| compound | symmetry | theory | remark | relative total energy (P-4m2 phase taken as zero) [meV/atom] |
|---|---|---|---|---|
| BeZnTe2 (beryllium zinc telluride) | No. 122 | rev-vdW-DF2 | doubtful: it includes the strain energy of another functional's geometry | -13.72 |
| MgCdS2 | P3m1 | DFT (PBEsol) | - | -1.32 |
| ordered CdS0.5Se0.5 | No. 122 | hybrid DFT (HSE06) | doubtful: it includes the strain energy of another functional's geometry | -2.46 |
| BeHgS2 (beryllium mercury sulfide) | No. 31 | DFT (LDA) | - | -14.93 |
| ordered Ga0.5Al0.5N | No. 156 | MN15 | doubtful: it includes the strain energy of another functional's geometry | -8.36 |